| Compound | System | Method | Result |
|---|---|---|---|
| gas-phase abstraction reaction of WOCl4 with SiH3 to give WOCl3 and SiH3Cl | - | ωB97X-D3(BJ) | W-Cl distance (reacting bond in the first reactant) 2.28 Å; W-Cl Mayer bond order (reacting bond in the first reactant) 1.10; Hirshfeld charge on the W in the first reactant 0.69 e |
| reactant complex (RC) for the insertion reaction WCl5 + SiH2 → W(SiH2Cl)Cl4 in the gas phase | doublet | ωB97X-D3(BJ) | W-Cl distance (bond that the reaction breaks) 2.46 Å; W-Cl Mayer bond order (bond that the reaction breaks) 0.56; W-Si distance (bond that the reaction forms) 3.08 Å; W-Si Mayer bond order (bond that the reaction forms) 0.26; Si-Cl distance (bond that the reaction forms) 2.25 Å; Si-Cl Mayer bond order (bond that the reaction forms) 0.74 |
| gas-phase reaction WCl5 + HOSiH2OSiH2OH → W(OSiH2OSiH2OH)Cl4 + HCl | second reactant: a molecular model of a pair of neighbouring silanols; surface modeled: silica | ωB97X-D3(BJ) | W-Cl distance (reacting bond in the first reactant) 2.30 Å; W-Cl Mayer bond order (reacting bond in the first reactant) 1.10; Hirshfeld charge on the W in the first reactant 0.51 e; H-O distance (reacting bond in the second reactant) 0.97 Å; H-O Mayer bond order (reacting bond in the second reactant) 0.93 |
| the gas-phase protolysis WOCl4 + HI → WOCl3I + HCl | - | ωB97X-D3(BJ) | W-Cl distance (reacting bond in the first reactant) 2.28 Å; W-Cl Mayer bond order (reacting bond in the first reactant) 1.10; Hirshfeld charge on the W in the first reactant 0.69 e; H-I distance (reacting bond in the second reactant) 1.61 Å; H-I Mayer bond order (reacting bond in the second reactant) 0.99 |